PtTe3 [P-3m1] by r²SCAN+rVV10 -> theoretical energy band gap 0.00 eV
BiMgO(PO4) [P21/c] by r²SCAN -> theoretical energy band gap 4.52 eV
MnU2N4 [I4/mmm] by HSE06 -> theoretical energy band gap 0.00 eV
KB4CN3 [Cmcm] by HSE06 -> theoretical energy band gap 2.61 eV
Ta2Co2GaAs [I-42d] by HSE06 -> theoretical energy band gap 1.37 eV
CuInSiS4 [I-4] by r²SCAN+rVV10 -> theoretical energy band gap 1.93 eV
Ba7Ir2O13 [P-1] by HSE06 -> theoretical energy band gap 2.12 eV
Sc2S3 [P-1] by r²SCAN -> theoretical energy band gap 1.57 eV [observed: Sc2S3 (Fddd): band gap 2.8 eV]
RbBaZrNbO6 [P42/mmc] by DD-RSH-CAM with spin-orbit coupling -> theoretical energy band gap 4.68 eV
SrIr2 [Fd-3m] by r²SCAN -> theoretical energy band gap 0.00 eV [observed: band gap 0 eV (Laves, a metal, no gap)]
TlCoO2(OH)2 [Cm] by HSE06 -> theoretical energy band gap 2.55 eV
Fr6AlSb3 [P21/m] by G0W0 with spin-orbit coupling -> theoretical energy band gap 1.03 eV
Zr6Ge2Si9P [P-1] by r²SCAN -> theoretical energy band gap 0.00 eV
Al5Si18C20PN4 [Pm] by HSE06 -> theoretical energy band gap 2.59 eV
Na2BaCuGaSi3 [Pmn21] by HSE06 -> theoretical energy band gap 0.77 eV
dicalcium stannide (Ca2Sn) [P-62m] by HSE06 -> theoretical energy band gap 0.33 eV [observed: Ca2Sn (PbCl2 type, Pnma): band gap 0.9 eV]
GaTiTeSe2Cl [P-3m1] by r²SCAN+D4 -> theoretical energy band gap 0.00 eV
BaTeSe2 [P-421m] by r²SCAN+rVV10 -> theoretical energy band gap 1.34 eV
K3ScBr6 [C2/c] by HSE06 -> theoretical energy band gap 4.79 eV
KNaAl2Te2S2 [P-1] by HSE06 -> theoretical energy band gap 3.21 eV
wurtzite-stannite Cu2CdSiS4 by HSE06 -> theoretical energy band gap 2.38 eV [observed: band gap 2.45 eV (wurtz-stannite, 300 K, indirect)]
CuGaSiTe2Se2 [C2] by r²SCAN+rVV10 -> theoretical energy band gap 1.35 eV
NaInO2 [R-3m] by r²SCAN -> theoretical energy band gap 2.69 eV [observed: band gap 3.9 eV (powder)]
Zn5B12N2 [R-3m] by HSE06 -> theoretical energy band gap 0.00 eV